According to r2SCAN, WIr5P (space group P4/mmm) has a density of 19.32 g/cm³, an energy above competing phases of 10 meV/atom, a cohesive energy of 7.11 eV/atom and a states at Fermi level of 0.50 per eV per atom.
At the r2SCAN level, Nb6O13 (space group C2/m) shows a density of 4.90 g/cm³, an energy above competing phases of 32 meV/atom, a cohesive energy of 6.77 eV/atom and a states at Fermi level of 0.35 per eV per atom.
At the r2SCAN level, CaLaCuO<sub>4</sub> (space group I4mm, tetragonal) (no spin) shows a density of 5.83 g/cm³, a cohesive energy of 5.52 eV/atom and a states at Fermi level of 0.252 per eV per atom.
At the r2SCAN level, LuAlSi (space group Cmcm, orthorhombic) shows a density of 6.94 g/cm³, an energy above competing phases of -7 meV/atom, a cohesive energy of 4.82 eV/atom and a states at Fermi level of 0.26 per eV per atom.
According to r2SCAN, CsCuF<sub>4</sub> (space group I4/mcm, tetragonal) has a density of 4.81 g/cm³, an energy above competing phases of -20 meV/atom and a cohesive energy of 3.55 eV/atom.
At the r2SCAN level, CoP<sub>3</sub> (space group Im-3, cubic) shows a density of 4.44 g/cm³, a cohesive energy of 4.23 eV/atom and a states at Fermi level of 0.015 per eV per atom. When CoP3 (Im-3) is measured, the density is 4.41 g/cm³ (skutterudite, 298 K, X-ray density).
At the r2SCAN level, C15 YbNi<sub>2</sub> shows a density of 11.01 g/cm³, an energy above competing phases of -35 meV/atom, a cohesive energy of 4.09 eV/atom and a states at Fermi level of 1.66 per eV per atom.
According to r2SCAN, LuOCl (space group P4/nmm) has a density of 7.23 g/cm³, an energy above competing phases of 69 meV/atom and a cohesive energy of 6.14 eV/atom.
According to r2SCAN, avogadrite (KBF4) (space group Pnma) has a density of 2.60 g/cm³, an energy above competing phases of -279 meV/atom and a cohesive energy of 5.01 eV/atom. Measurements on it find a density of 2.505 g/cm³ (orthorhombic, 298 K).
At the r²SCAN+rVV10 level, Sr<sub>2</sub>MnRuO<sub>6</sub> (space group I4/m, tetragonal) shows a density of 6.05 g/cm³, an energy above competing phases of 11 meV/atom, a cohesive energy of 5.51 eV/atom and a states at Fermi level of 0.09 per eV per atom.
According to r²SCAN+U+rVV10, VReCl<sub>6</sub> (space group P-31c, trigonal) has a density of 4.08 g/cm³ and an energy above competing phases of 15 meV/atom.
According to PBEsol, SrLaVO<sub>4</sub> (space group I4mm, tetragonal) has a density of 6.21 g/cm³ and a states at Fermi level of 0.23 per eV per atom.
According to r²SCAN+rVV10, KTaI<sub>3</sub>Cl<sub>3</sub> (space group R3m, rhombohedral) has a density of 3.77 g/cm³, an energy above competing phases of 68 meV/atom and a cohesive energy of 3.47 eV/atom.
At the r2SCAN level, Na<sub>2</sub>LiCuTe<sub>2</sub> (space group R3m, rhombohedral) shows a density of 4.03 g/cm³, an energy above competing phases of 124 meV/atom and a cohesive energy of 2.80 eV/atom.
At the PBE level, CePt<sub>3</sub>Be<sub>6</sub> (space group P6<sub>3</sub>/m, hexagonal) shows a density of 10.23 g/cm³, an energy above competing phases of -9 meV/atom, a cohesive energy of 4.98 eV/atom and a states at Fermi level of 0.55 per eV per atom.
At the r2SCAN level, ScCuSi (space group Pnma) shows a density of 4.87 g/cm³, an energy above competing phases of -42 meV/atom, a cohesive energy of 4.89 eV/atom and a states at Fermi level of 0.30 per eV per atom. When it is measured, the density is 4.81 g/cm³ (TiNiSi type, X-ray density, X-ray diffraction).